Simulation summary

a-In–Ga–Zn–O with cation ratio In:Ga:Zn = 10:1:1, O atom (bonded to 3 In; 2.96 Å from the defect) at an O vacancy (charge +2; the missing O was bonded to 3 In; nearest metals In at 2.3 Å, In at 2.3 Å, In at 2.5 Å, In at 3.1 Å and In at 3.2 Å) by HSE06 on r2SCAN geometries (remark: such values missed their lab check; a learned potential made the glass) => ¹⁷O quadrupole coupling C_Q (eQV_zz/h) 4.72 MHz